Formula; Space group; System; Theory; Remark; Substitution energy [eV]
PdCs2Sb2; C2/c, no. 15; Ir_Pd defect, 1/6 substitution; DFT-HSE06; doubtful: it includes the strain energy of another functional's geometry; 1.73
Zn2SnSiP4; I-4; Ge substituting for Si, 1 in 5; r2SCAN-L; doubtful: it includes the strain energy of another functional's geometry; 0.42
IrPS3Se; P-1, no. 2; Sb_Se defect, 1/6 substitution; rVV10; -; 0.93
KNa2CrO4; I-42m; Rb substituting for K, 1 in 4; DFT-r2SCAN; -; -0.04
HfCo2Si2; I4/mmm, no. 139; As_Co defect, 1/10 substitution; DFT-r2SCAN; -; 3.46
WScRa2O6; Fm-3m, no. 225; Ta_W defect, 1/4 substitution; DFT-PBEsol; -; -2.85
RuTa3; P4/mmm, no. 123; Au_Ru defect, 1/8 substitution; DFT-r2SCAN; doubtful: it includes the strain energy of another functional's geometry; 1.74
kyanite (Al2SiO5); P-1, no. 2; Cd_Al defect (site 2 of 4), 1/8 substitution; WC; doubtful: it includes the strain energy of another functional's geometry; 7.50
NiCo2HfSi5; P3m1, no. 156; Ge_Si defect (site 5 of 5), 1/20 substitution; DFT-r2SCAN; -; 0.56
Ag5Au7; C2/m, no. 12; Pb_Ag defect (next to 5 Ag and 7 Au), 1/15 substitution; MACE-MPA-0 (machine-learned potential); -; 0.43
zirconium disilicide (ZrSi2); C2/c, no. 15; Na_Zr defect, 1/10 substitution; PET-OMAD-S (machine-learned potential); -; 3.65
Bi2Si3O9; P63/m; Ir substituting for Bi, 1 in 4; DFT-HSE06; doubtful: it includes the strain energy of another functional's geometry; 4.22
Al2PdPtZr2; P-6m2, no. 187; Au_Pd defect, 1/6 substitution; DFT-PBEsol; doubtful; 0.28
Ti3C2Si; P63/mmc, no. 194; B_C defect, 1/16 substitution; DFT-r2SCAN; -; 1.31
SbBO3; -; Zn_Sb defect in a sheet, 1/6 substitution; DFT (LDA); doubtful: it includes the strain energy of another functional's geometry; 1.71
InFe2Zr2; P4/mbm, no. 127; Na_Zr defect, 1/12 substitution; DFT-r2SCAN; -; 2.41